Calculated properties

formula  space group  theory  remark  result
LuSbBr6  No. 5  PBEsol+D3+SOC  -  hole effective mass mh* harmonically averaged over directions 1.744 mₑ
SrMgNBr  R-3m  WC  doubtful: it includes the strain energy of another functional's geometry  formation energy from the elements -1.21 eV atom⁻¹